[r²SCAN] additional Ar atom in a-Ti37Al27C36, in one cell, at the most stable site, with nearby atoms Al 2.62, Ti 2.66, Ti 2.72, Ti 2.80, C 2.81, C 2.97, C 2.97 Å away (remark: a most stable site has a host atom moved to another place, and a lower one may have been missed; a learned potential made the glass): argon vibrational wavenumber in the fixed host (lowest of three modes) = 153 cm-1, vibrational wavenumber of Ar in the frozen host (intermediate of three modes) = 178 cm-1, ν_max of the three Ar modes (host fixed) = 231 cm-1
[r²SCAN] additional Ar atom in a-Ru50Ta50, in one cell, at the highest saddle of the easiest endless path, with nearby atoms Ta 2.51, Ta 2.60, Ru 2.66, Ta 2.80, Ru 2.93, Ta 3.19 Å away (remark: a learned potential made the glass; no mode is imaginary here, as the unstable one also moves the host): argon vibrational wavenumber in the fixed host (lowest of three modes) = 133 cm-1, vibrational wavenumber of Ar in the frozen host (intermediate of three modes) = 194 cm-1, ν_max of the three Ar modes (host fixed) = 239 cm-1